Calculated properties

A surface Hf atom (bonded to 6 O, and to I of the adsorbate; 3.1 Å below the adsorbate-free surface's top heavy atom) beside intact adsorbed TiI4 on non-crystalline HfO₂ carrying 6.7 OH per nm² of surface (coverage 0.84 per nm²) was studied in HSE06 ΔSCF on r²SCAN+rVV10 geometries (remark: its lab check passed, but had no case like this; one small patch, and a learned potential made the glass; less sure for a transition metal in a compound), where its ΔE_B(Hf 4f7/2) relative to the substrate line equals 0.39 eV.